DFT results

formula; space group; system; theory; remark; substitutional energy [eV]
SnGe₆S₃Te₄; Cm; N_{S} defect (next to 3 Ge), 1-in-6 replacement; LDA; -; 1.3
GaVO₄; Cmcm; Ge_{Ga} defect, 1-in-6 replacement; r2SCAN; -; 2.2
perovskite YTiO3; Pnma; Ge substituting for O (4-fold site), 1 in 24; r2SCAN+D3(BJ); doubtful: it includes the strain energy of another functional's geometry; 8.7
stannite-type Cu₂CdSnSe₄; -; P_{Se} defect, 1-in-16 replacement; PBEsol; -; 0.8
SiO₂; P6₃22; Sb_{Si} defect, 1-in-12 replacement; rSCAN; doubtful: it includes the strain energy of another functional's geometry; 6.9
L12 MnPt₃; -; Bi_{Mn} defect, 1-in-8 replacement; r2SCAN; doubtful; 2.2
MnPd₅Ga; P4/mmm; Ag_{Pd} defect (12-fold site), 1-in-20 replacement; r2SCAN; doubtful: it includes the strain energy of another functional's geometry; 0.1
La4Ge3; I-43d; Bi substituting for Ge, 1 in 12; r2SCAN; -; -0.3
Y₂PdGa; P2₁/m; Au_{Pd} defect, 1-in-8 replacement; r2SCAN; -; -0.1
Zr₃S₂Te₄; P3m1; Nb_{Zr} defect (site 2 of 3), 1-in-12 replacement; rev-vdW-DF2; doubtful: it includes the strain energy of another functional's geometry; 1.6
HfZrBiSb; P-3m1; Sn_{Sb} defect (next to 6 Zr), 1-in-8 replacement; r2SCAN; -; 0.6
ordered Ta₀.₅Nb₀.₅MoS₄; Pmm2; Fe_{Nb} defect, 1-in-4 replacement; BEEF-vdW; -; 1.5
Zr₃IrRhAuZn₃; P3; Al_{Zn} defect, 1-in-9 replacement; LDA; doubtful: it includes the strain energy of another functional's geometry; -0.7
2H-WTe₂; -; Ca_{W} defect, 1-in-8 replacement; PBEsol; doubtful: it includes the strain energy of another functional's geometry; -0.1
ε-TaN; P-62m; Na_{Ta} defect (6-fold site), 1-in-18 replacement; r2SCAN; -; 2.8
Ga₃PSb₂; Pmm2; Te_{Sb} defect (site 3 of 3), 1-in-8 replacement; r2SCAN+D3(BJ)-ATM+SOC; doubtful: it includes the strain energy of another functional's geometry; 0.3
Mg3Au2Zn4; C2/m; Cd substituting for Zn (next to 2 Au, 6 Mg and 2 Zn), 1 in 16; MACE-MPA-0 (machine-learned potential); -; 0.3
CaF2-type CoSi₂; -; Re_{Si} defect, 1-in-16 replacement; LDA; doubtful: it includes the strain energy of another functional's geometry; 0.9
CaAg₂In₅; Immm; Zn_{Ag} defect, 1-in-6 replacement; r2SCAN+SOC; doubtful: it includes the strain energy of another functional's geometry; 0.2
ZrSn₃S₆Se₂; P3m1; Te_{Se} defect (next to 3 Zr), 1-in-6 replacement; GAM; doubtful: it includes the strain energy of another functional's geometry; 0.7
Rb₂N₃I; P4/mbm; Ge_{N} defect (5-fold site), 1-in-12 replacement; r2SCAN; -; 2.5
fluorite-type PtAl2; Fm-3m; Sb substituting for Al, 1 in 16; HSE06; -; 0.8
Ni₅As; C2/m; Zn_{As} defect, 1-in-6 replacement; PET-OMat-S (machine-learned potential); -; 0.4
LaRu₂In₂B; P4/mmm; P_{B} defect, 1-in-4 replacement; r2SCAN; -; -0.8